Formula; Space group; Case; Method; Remark; Result
(010) Pb4SnSTe4 surface; Cm; thickness t = 9.1 Å; HSE06; -; IP 4.9 eV
YSi3; I4/mmm; substitutional Sn impurity at the Si site (site 2 of 2), 1-in-24 replacement; PBEsol; -; energy of substitution 0.6 eV
(100) tetragonal TlS surface; I4/mcm; thickness t = 3.8 Å; r2SCAN+rVV10; doubtful: it includes the strain energy of another functional's geometry; surface formation energy 0.3 J m-2
Cr8N; P42/mnm; -; SevenNet-l3i5 (machine-learned potential); -; "Voigt–Reuss–Hill shear modulus 61.38 GPa; E_VRH 167.5 GPa; c11 276.3 GPa; c12 155.8 GPa; c13 176.0 GPa; c33 297.7 GPa"
HfPt4Se9Te; P3m1; neutral Te-on-Se antisite (site 4 of 9), 45-atom cell; rev-vdW-DF2; -; electronic DOS in a window of about ±0.4 eV centered on the Fermi energy 0.253 states/eV per atom
FePdNi; I4mm; -; PET-OMat-S (machine-learned potential); without LO-TO splitting; maximum zone-center phonon frequency (no LO-TO splitting) 260 1/cm
Al3N2P; Cm; neutral antisite P on the Al sublattice (site 5 of 6), 36-atom supercell, referenced to the pure elements; PET-OMat-S (machine-learned potential); -; defect formation energy 2.3 eV
LaTi2Ga4; -; (100) film, about 14 Å thick, orientation given in the ordered crystal's axes, with aluminum in place of the outermost gallium; HSE06; -; theoretical bandgap 0.0 eV
(110) Ni3Te2Se4 surface; C2/m; thickness t = 10.8 Å; PBEsol; -; work function 5.1 eV
RhCu5; R32; neutral Cu monovacancy (next to 10 Cu and 2 Rh), calculated in a cell of 24 atoms; LDA; -; electronic DOS in a window of about ±0.4 eV centered on the Fermi energy 0.548 states/eV per atom
(110) MnCo4Al5 surface; P4/mmm; thickness t = 8.0 Å; HISS; doubtful: it includes the strain energy of another functional's geometry; surface formation energy 1.7 J m-2
(001) Mg8Rh2Au surface; C2/m; thickness t = 18.5 Å; HSE06; -; work function 3.6 eV
La8P4Se3; C2/m; -; BEEF-vdW; -; E_f -1.7 eV per atom
Al2B3As3Sb2; C2; Sn substituting for Al (site 2 of 2), 1 in 10; PBEsol; doubtful: it relaxed to a cell whose proportions differ from the given one's by over 8%; energy of substitution 1.5 eV
Ba2IrO3; Immm; (010) surface, 6.0 Å film; r2SCAN+D3(BJ); -; work function 3.1 eV
(001) Li2O surface; P42/mnm; thickness t = 18.4 Å; r2SCAN; -; surface formation energy 1.3 J m-2
Li3Nb2VCo3Al3; Cc; -; PET-OMat-S (machine-learned potential); -; E_f -0.2 eV per atom
Ga7AlP4As4; P3m1; -; PBEsol+D3; -; "theoretical width of the largest electronic gap close to E_F 0.899 eV; theoretical gap between the highest occupied and lowest unoccupied levels 0.899 eV"
ordered ZrSe0.75Te1.25; Pm; -; MS0; -; electronic DOS in a window of about ±0.4 eV centered on the Fermi energy 0.227 states/eV per atom
Sr2MgS3; P-3m1; neutral Mg monovacancy, calculated in a cell of 24 atoms; vdW-DF2; doubtful: the moment doesn't fit the electron count, so bands are partly filled on this k-mesh; "total spin moment m_s of the cell 1.705 Bohr magnetons; maximum spin magnetic moment on a single atom 0.156 Bohr magnetons"
Fe8N; -; (101) film, about 8 Å thick, with Mn for the outermost Fe; optPBE-vdW; -; total magnetic moment per atom 2.1 μB/atom
La3Ag2Al7; R-3m; neutral La monovacancy (20-fold site), calculated in a cell of 48 atoms; r2SCAN+D4; -; electronic DOS in a window of about ±0.4 eV centered on the Fermi energy 0.408 states/eV per atom
LiMnO4; Cmcm; substitutional Mg impurity at the Li site, 1-in-8 replacement; r2SCAN+rVV10; -; energy of substitution -2.3 eV
HfCrSi; Pnma; -; r2SCAN+rVV10; doubtful: it includes the strain energy of another functional's geometry; E_f -0.6 eV per atom
ordered Mg0.25Zn0.75S; I-42m; substitutional Cl impurity at the S site, 1-in-16 replacement; r2SCAN; -; "lattice parameter a 5.498 angstrom; c-axis lattice parameter 10.96 angstrom; doped-site bond distance d_avg, averaged over the 4 nearest neighbours 2.580 angstrom; volumetric strain based on volume per atom 2.099 %"
Rb2YScS4; -; (11-20) film, thickness of about 8 Å, with substitution of the outermost Rb by K; PBEsol; -; EA 2.5 eV
(010) AgInSeTe surface; Cc; thickness t = 4.4 Å; WC; -; IP 5.5 eV
(110) Y4Sc3 surface; I4/mmm; thickness t = 12.1 Å; HSE06; -; theoretical bandgap 0.0 eV
TiHf2NbTe8; P1; substitutional Se impurity at the Te site (site 8 of 8), 1-in-16 replacement; SCAN+rVV10; doubtful: the cell isn't fully relaxed; energy of substitution -0.8 eV
(11-20) Ta3AsP2 surface; P-6m2; thickness t = 6.6 Å; MACE-MPA-0 (machine-learned potential); -; surface formation energy 1.9 J m-2
VPt3S2Se6; -; sheet; HSE06; -; IP 5.9 eV
ferroelectric LiTaO3; R3c; substitutional Al impurity at the Li site, 1-in-8 replacement; r2SCAN; doubtful: the moment doesn't fit the electron count, so bands are partly filled on this k-mesh; "total spin moment m_s of the cell 0.738 Bohr magnetons; maximum spin magnetic moment on a single atom 0.082 Bohr magnetons"